* tetragonal GaInSe₄Tl₂ [I4̄2m]: DFT (PBE) (remark: doubtful: it includes the strain energy of another functional's geometry) enthalpy of mixing ΔH_mix from the I4/mcm end members TlInSe₂ and TlGaSe₂ 0.225 meV per atom